Calculated properties

Compound & Symmetry & Case & Functional & Mean atomic volume [Å3/atom] \\
\hline
C2H12Ga2N2 & P21/c & at 1.5 GPa & r²SCAN+D3(BJ) & 8.4 \\
HfMn3Zn8 & P3m1 & - & MACE-MPA-0 (machine-learned potential) & 14.8 \\
Mg2 Nb2 Sc1 & I4/mmm & - & r2SCAN & 20.0 \\
W2MoCo3 & Pmm2 & -2.4% biaxial strain in the (010) plane & HISS & 12.5 \\